Computed values

compound  symmetry  case  functional  remark  result  lab value
monoclinic Y4SiSbTe2  P2/m  point defect P_Te (site 2 of 2), 25% P substitution  LDA  -  density of states within about 0.4 eV of the Fermi level 0.252 states/eV per atom  -
CaCo2Sn2  I4/mmm  (100) surface, 8.3 Å film  PET-OMat-S (machine-learned potential)  -  surface energy 0.82 J/m²  -
Ga<sub>5</sub>NPAs<sub>3</sub> (010) surface  No. 44  7.6 Å film  HISS  -  ionization potential 5.45 eV  -
rutile MoO<sub>2</sub> (110) surface  -  10.4 Å film  r2SCAN  -  computed band gap 0.00 eV  -
Rb<sub>2</sub>Au<sub>2</sub>SeTe (010) surface  No. 38  10.5 Å film  r2SCAN  doubtful: the cells may differ in a second way, such as a distortion that only some of them made, so their differences needn't come from the stated change  ionization potential 4.33 eV  -
chalcopyrite AgInS<sub>2</sub>  -  -  DSH  -  computed widest gap near the Fermi level 2.036 eV; computed gap between filled and empty levels 2.036 eV  band gap 1.91 eV (chalcopyrite, 300 K, direct, photoconductivity)
Ca<sub>2</sub>Pd<sub>3</sub>AuSi<sub>4</sub>  No. 115  -  HSE12s  -  density of states within about 0.4 eV of the Fermi level 0.379 states/eV per atom  -
Ba<sub>2</sub>YInAg<sub>2</sub>S<sub>2</sub>Se<sub>4</sub>  No. 12  -  PBEsol  -  transverse speed of sound in a polycrystal 2.047 km/s; elastic Debye temperature 233.8 K  -